DFT results

Crystal	Case	Theory	Largest Br-Si-H angle [degrees]	Smallest Br-Si-I angle [degrees]	Largest Br-Si-I angle [degrees]	H-Si-I angle [degrees]
gaseous SiHBr2I⁺	doublet, cation of: dibromoiodosilane	ωB97X-D3(BJ)	117	82	114	110